formula & space group & case & theory & remark & result \\
\hline
InGaZnO4 & P2/m & Li on Zn's site next to Zn on Ga's site, Ga and Zn ordered in rows, charge -1, spin 1/2, about C1 symmetry, nucleus: In with 6 O at 2.14 to 2.25 Å, 3.11 Å from the atom with the most spin & r²SCAN on HSE06 geometries & - & quadrupole coupling eQVzz/h of ¹¹⁵In 185 MHz; net spin on the atom (in its Voronoi cell) -0.002 electrons \\
second transition state in the aqueous oxidation of the Ge-Ge bond of Ge(GeH3)2(OH)-GeH3 (a cluster model of germanium) by H2O2 with F⁻ & - & 3 further explicit waters, etchant at 1 mol/L, its parts already together, multistep oxidation; at this point: Ge-O forms, Ge-Ge breaks, O-O breaks and H transfer & B3LYP-D4/C-PCM & - & Ge-Ge distance (bond to the leaving group) 2.618 Å; magnitude of the imaginary frequency 474 cm-1 \\
AlIr & #221 & randomly placed interstitial N atoms, 6.1 per 100 lattice sites, begun on the site that a learned potential chose, atoms at rest, averaged over directions & r²SCAN + Kubo-Greenwood on PBEsol geometries & not checked against measurements; spin-orbit coupling, which is left out, would probably raise it; the interstitials may not be on their most stable site; another site could change it twofold or more; many interstitials left their starting site & residual resistivity 118 μΩ cm; residual resistivity per defect concentration 19 μΩ cm per % of sites \\
OH-terminated α-Al2O3(0001) with terminal and bridging OH densities of 5.1 and 5.1 nm⁻², respectively & - & C atom (in C2H8N, which has no bond to the surface; bonded to 3 H and N; one of 2 alike) of reacted HNMe2 (turned into C2H8N (with H from the slab, with no bond to the surface)), coverage 0.73 per nm² & HSE06 ΔSCF on r²SCAN+rVV10 geometries & other products may be lower & core-level C 1s binding energy (from the vacuum level of the adsorbate-free surface, calibrated to one measured line) 292.65 eV \\
FeSi-type RuSi & P213 & interstitial Ag & DD-RSH-CAM & a lower state may be missing; this method missed its lab check & lowest stable charge -1 e \\
MgO & Fm-3m & C on O's site, net spin 1 μB at charge -1 and 0 μB at charge -2 & r2SCAN & the carrier changes its orbital on the way; such barriers missed their lab check, and real ones can be far lower & classical capture barrier from the configuration-coordinate curves (electron capture at charge -1) 0.03 eV; Marcus capture barrier (electron capture at charge -1) 0.03 eV; Marcus capture barrier (hole capture at charge -2) 2.17 eV \\
Me-amd loss from adsorbed Al(Me-amd)(C2H5)2 on Al-terminated NiAl(100), giving adsorbed Al(C2H5)2 and adsorbed Me-amd & - & Me-amd: N,N'-dimethylacetamidinate & harmonic transition-state theory on rev-vdW-DF2 & this method missed its lab check on barriers & log10 of the backward rate constant in s⁻¹ (300 °C, per site at unit coverages) 5.8; log10 of the reaction probability per collision from the gas (300 °C) 0.0 \\
amorphous TiO2 network & - & reaction Ti-O + HCl → Ti-Cl + H-O of one molecule with one Ti-O bond, at one 1.92 Å bond picked for a low transition state, with the attacked Ti bonded to 5 O, and the leaving O to 3 Ti at angles of 101° and 131° to the bond & r²SCAN on r²SCAN+rVV10 geometries & barely checked against measurements; a learned potential made the glass; probably about 0.2 eV too low, to judge by coupled cluster on molecules; the search is unsure in glasses with a metal; next to no barrier is left with zero-point energy; the attacked bond doesn't fully break & activation barrier (from the molecule's lowest state beside the bond) 0.02 eV \\
GaMe3 adsorbed on hydroxylated tetragonal SrTiO3(001), SrO-ended, with 3.3 OH that bridge two Sr and 3.3 lattice OH per nm² & - & coverage 0.83 per nm², intact & r²SCAN+rVV10 & the real surface's reconstruction is left out; the surface is metastable, as it has a lower form; a bond of the surface opens & net Bader charge on the adsorbate -0.15 e; vacuum level shift on adsorption 0.55 eV \\
second transition state in the aqueous cleavage of the Si-C bond of SiF3-CH3 (a cluster model of a low-k organosilicate) by water & - & 1 further explicit water, in pure water, associative path; at this point: Si-C breaks and 2 H transfers & B3LYP-D4/C-PCM & - & Si-C distance (bond to the leaving group) 2.012 Å; magnitude of the imaginary frequency 1224 cm-1 \\
rutile SnO2, clean (110) surface & - & ordered monolayer of the carboxylic acid C13H10O2 (R-COOH → RCOO* + H*, R = biphenyl-4-yl, H* on a surface anion), 2.33 molecules per nm², 1 per cell & rev-vdW-DF2 & this kind of calculation missed its lab check; sensitive to the slab's thickness; such changes were mostly too negative & change in work function on coating (the step in the vacuum level, with no band bending) -1.97 eV \\
all-amorphous ZrO2-on-SiO2 stack & - & O atom (bonded to 3 Zr at 1.97 to 2.60 Å; 1.5 Å from the defect's centre; 2.1 Å into the amorphous ZrO2 from the interface) at an O vacancy (charge 0; 2.8 Å into the amorphous ZrO2 from the interface) in a stack & PBEsol ΔSCF on HSE06 geometries & atoms' shifts narrowly missed their lab check; one small model of the interface; includes a wider rearrangement of the stack; atoms move off their sites & core-level O 1s binding-energy shift (relative to the mean line inside the amorphous ZrO2 without the defect) -0.39 eV; initial-state part of the O 1s shift (relative to the mean line inside the amorphous ZrO2 without the defect) -0.32 eV; final-state (screening) part of the O 1s shift (relative to the mean line inside the amorphous ZrO2 without the defect) -0.07 eV \\
a-InGaO (In:Ga = 1:5) & - & Ga atom (with a share of the trapped electrons; neighbours O at 1.89, 1.89 and 1.93 Å; H at 2.02 Å; nearest metal In at 2.70 Å; 1.59 Å from the defect) at an O vacancy holding one H (charge -1; as H on metal; the missing O was bonded to 1 In and 2 Ga; nearest metals Ga at 1.6 Å, Ga at 2.0 Å, In at 2.2 Å, Ga at 3.3 Å and Ga at 3.3 Å) & HSE06 on r²SCAN geometries & such values missed their lab check; a learned potential made the glass; metals trap two of the electrons, and in HSE06 such forms are almost never as stable as charge +1 & quadrupole coupling C_Q of ⁷¹Ga 25.4 MHz; field-gradient asymmetry η 0.12 \\
bare (10-10) facet of hexagonal wurtzite ZnO & - & surface Zn atom (bonded to 3 O, and to I of the adsorbate; 0.1 Å below the adsorbate-free surface's top heavy atom; one of 2 alike) beside reacted SiH2I2 (split into H2ISi (on O and Zn) and I (on Zn)), coverage 0.75 per nm² & HSE06 ΔSCF on r²SCAN+rVV10 geometries & its lab check passed, but had no case like this; its calibration, in a metal, may not carry over; other products may be lower & core-level Zn 2p3/2 binding energy (from the vacuum level of the adsorbate-free surface, calibrated to one measured line) 1026.92 eV \\
a free-standing (112) film of 8 cation layers cut from tetragonal (P42/nmc) Hf0.5Zr0.5O2 & - & indexed on a 3.6 × 3.6 × 5.2 Å cell, Hf and Zr in alternate planes, with 5 H2O taken up on each face per 37 Å² cell & PBEsol on r²SCAN+rVV10 geometries & not checked against measurements; it may have no barrier to the lower form; only metastable & energy relative to the bulk monoclinic (P21/c) phase and free H2O at 0 K -143.5 meV per cation \\
monoclinic HfO2 & #14 & titanium–carbon defect pair (Ti_Hf–C_O), charge +1, spin 1/2, on the O site with 3 Hf at a mean 2.08 Å, about C1 symmetry, nucleus: Hf with 7 O at 2.02 to 2.34 Å, 3.12 Å from the atom with the most spin & r²SCAN on HSE06 geometries & hardly checked against measurements for such a metal; this charge is never the stable one; the isotropic part lacks core polarization & isotropic ¹⁷⁷Hf hyperfine coupling a 17.7 MHz; axial ¹⁷⁷Hf hyperfine coupling b (A∥ = a + 2b) 1.97 MHz \\
N2H4* → NH2NH* + H* on Ir(111) already carrying 2.9 × 10¹⁴ CH2CHCH2/cm² & - & 1.03 nm² cell & RPBE//rev-vdW-DF2 & any barrier to entering the layer is left out & energy of the transition state relative to the gas-phase reactant 0.95 eV \\
α-SnO & #129 & hydrogen–sodium defect pair (H_i–Na_Sn), charge 0, atom: O with 1 H at 0.99 Å, 2 Sn at 2.20 to 2.26 Å and 1 Na at 2.26 Å, 1.0 Å from the defect & r2SCAN & - & Bader charge of O (ground state) -1.31 e; change in the Bader charge of O (from the perfect crystal) 0.01 e \\
Co & #194 & free-standing 2.98 nm thick (10-10) film, 28 atomic layers, both faces Co-terminated and cut 0.71 Å above the next layer, 300 K, current along [0001] & PBEsol & not checked against measurements; a lower magnetic state may have been missed & ballistic conductance per width 42.5 G₀/nm; ballistic conductance per cross-sectional area 1.11 ×10¹⁵ S/m²; ratio to the bulk's ballistic conductance per area 0.799; ratio to the bulk's conductivity (at the same constant relaxation time) 0.677; share of the ballistic conductance in the majority spin channel 31 % \\
[Cr(C2H4O7P2)(H2O)4]⁻ anion in water & - & octahedral, quartet, ligand bound by 2 phosphoryl O, protonated at alcohol O; ligand, in any protonation state: 1-hydroxyethane-1,1-diphosphonate & ωB97M-V/SMD//B3LYP-D4 with 12 explicit outer waters & - & total intrinsic atomic orbital charge on the outer waters -0.12 e \\
In segregant at the coincidence interface between Rh(111) and β-Si3N4(0001) & - & one solute atom per 1.56 nm², matched at 25:3 surface cells, rotated by 30°, Si3N4 strained by 2% and 2% & RPBE & the same calculation in r2SCAN missed its lab check; an idealized interface, with no sites tried inside the Si3N4; the fracture surfaces are metastable; includes a transfer of charge that parted faces wouldn't have & Rice-Wang change in the work of separation per solute atom (negative if embrittling) (solute on the Si3N4 fracture surface) 0.63 eV \\
GaN & - & cadmium–cadmium defect pair (Cd_Ga–Cd_Ga), net spin 3 μB at charge +1 and 2 μB at charge 0 & DD-r²SCAN & the spin is unsure; such values missed their lab check & effective phonon energy (charge +1, along the +1/0 configuration coordinate) 29 meV; relaxation energy (charge 0, from the geometry of charge +1) 0.41 eV; Huang Rhys factor (charge 0, from the geometry of charge +1) 9.2; effective phonon energy (charge 0, along the +1/0 configuration coordinate) 35 meV; emission width at 0 K (electron capture at charge +1) 0.35 eV \\
otherwise clean InAs(110) & - & reaction Ga(C2H5)2* → GaC2H5* + H* + C2H4(g) (β-hydride elimination; the group's β H atom goes to a surface In atom that is bonded to its site) at two bonded surface atoms (In-H and As-Ga(C2H5)2), 1.57 nm² cell & r²SCAN+rVV10 & - & zero-point correction to the activation barrier -0.17 eV; zero-point correction to the reaction energy (to the separated products) -0.21 eV \\
bare Ru(0001) & - & band of the wag of CH2 bonded to C and three Ru (one mode per cell) at the reacting site before the step ZnEt* → Zn* + Et* (earlier: ZnEt2 dissociates at its bond to Et), 1.0 nm² cell & PBEsol & not checked against measurements & infrared intensity (per cell, field normal to the surface) 0.1 km/mol \\
GaP (F-43m) with Zn on 3.12% of the Ga sites (7.7×10²⁰ cm⁻³) & - & periodic array of neutral dopants, at the undoped r2SCAN lattice, no spin-orbit coupling & LAK on r²SCAN geometries & not checked against measurements & dopant scattering potential for holes (rms matrix element times cell volume, between states 0.58 Å⁻¹ apart and 0.27 eV from the band edge) 51 eV Å³ \\
polar Pca2₁ phase of ZrO2 with 6.25 cat.% Ga and compensating vacancies on 1.56% of O sites & - & (111) film at 0% biaxial strain, one quasi-random Zr30Ga2O63 cell, uniform polarization reversal with the polar and spacer layers swapping roles & PBEsol & not checked against measurements & switching barrier 30.0 meV per formula unit; energy of the reversed state relative to the start, with the dopants left in place 21.0 meV per formula unit; spontaneous polarization (half the charge switched along c) 44.7 μC/cm² \\
Si dangling-bond site (neighbours: two C, one O) near the SiO2-on-3C-SiC(001) interface & - & 0.8 Å into the 3C-SiC from interface 2 & r2SCAN & one site in one model; shallow levels aren't counted & stable charge with the Fermi level at the VBM of 3C-SiC 1 e; stable charge with the Fermi level at the CBM of 3C-SiC 0.00 e \\
structurally distorted (100)-oriented cubic TaN with a bare surface & - & B atom (bonded to 3 F, and to N of the surface) of intact adsorbed BF3, coverage 0.65 per nm² & PBEsol ΔSCF on r²SCAN+rVV10 geometries & its lab check passed, but had no case like this; the thin slab distorts; the surface is metastable, as it has a lower form; the slab is probably too thin, so it may be 0.4 eV off & core-level B 1s binding energy (from the Fermi level, calibrated to one measured line) 194.21 eV \\
dissociation of adsorbed Co(CO)3(NO) into adsorbed Co(CO)2(NO) and CO on the Co/Si-terminated CoSi(100) surface bearing 5.1 CH3 per nm² & - & 1.17 nm² cell & rev-vdW-DF2 & the barrier may be too high, as the path starts above the reactants' lowest state; the layer rearranges into a higher form than its reference, and a lower one may exist & Co-C distance in the transition state (breaking bond) 2.23 Å; magnitude of the transition state's imaginary frequency (rigid slab) 85 cm-1; net Bader charge on the adsorbate in the transition state -1.81 e; zero-point correction to the forward barrier -0.03 eV \\
OsSi & #221 & free-standing 0.48 nm diameter [110] nanowire, 6 atoms per repeat, as Os3Si3 & r2SCAN & partly reconstructed from the ideal cut; another spin state competes & density of states at the Fermi level (broadened, with the Fermi level inside its gap) 0.179 states/(eV atom) \\
a-InZnO (In:Zn = 5:1) & - & O atom (bonded to 4 In at 2.08 to 2.50 Å), defect-free, quenched sample 6 & r²SCAN with semicore states & such values missed their lab check; a learned potential made the glass & quadrupole coupling C_Q of ¹⁷O 3.48 MHz \\
bare (010) surface of β-Ga2O3 & - & etch step HCl(g) → Cl (on 2 Ga) + H (on 1 O) (HCl splitting its H-Cl bond, starting over Ga and O), 1.37 nm² cell & r²SCAN+rVV10 & the surface is metastable, as it has a lower form & highest occupied level of the slab (before the step, relative to vacuum) -6.44 eV; lowest unoccupied level of the slab (before the step, relative to vacuum) -4.57 eV; change in the cell's outward dipole (with the products adsorbed, from the surface before the step) 0.07 e Å \\